{"compound": "saddle point of the gas-phase HfF4 + CH3C(O)OH → Hf(CH3C(O)O)F3 + HF protolysis step", "system": "singlet reaction channel", "method": "ωB97X-D3(BJ)", "breaking Hf–F bond length [Å]": 2.26, "Mayer bond order (MBO) of the Hf–F bond being broken": 0.35, "breaking H–O bond length [Å]": 1.40, "Mayer bond order (MBO) of the H–O bond being broken": 0.25, "Hf···O separation in the nascent bond [Å]": 2.17, "Mayer bond order (MBO) of the Hf–O bond being formed": 0.75}
{"compound": "the gas-phase insertion HfF4 + SiF2 → Hf(SiF3)F3", "method": "ωB97X-D3(BJ)", "remark": "a species has a lower isomer", "r(Hf···F) in the product (cleaved bond) [Å]": 3.65, "Mayer bond order (MBO) of the cleaved Hf–F bond in the product": 0.02, "length of the newly formed Hf–Si bond in the product [Å]": 2.73, "MBO(Hf–Si) for the new bond in the product": 0.92, "length of the newly formed Si–F bond in the product [Å]": 1.60, "MBO(Si–F) for the new bond in the product": 1.14}